First-principles data

rev-vdW-DF2//r²SCAN+rVV10 predicts that MoO2Cl2 adsorbed on a full inhibitor layer of CF3C2H4SH (bound by CF3C2H4SH → C3H4SF3* + ½ H2; 5.6 per nm²) on bare TiN(100) (1.78 nm² cell) (remark: not checked against measurements; its electronic state is in doubt) has a non-dissociative adsorption energy (negative if bound) of -0.20 eV.

optB88-vdW//r²SCAN+rVV10 gives bis(ethylbenzene)molybdenum adsorbed on a-HfO2 slab with 6.7 surface OH per nm² (1.19 nm² of surface per supercell) (remark: not checked against measurements; crowded by its periodic images; one patch of a glass that a learned potential made) a non-dissociative adsorption energy (negative if bound) of -1.52 eV.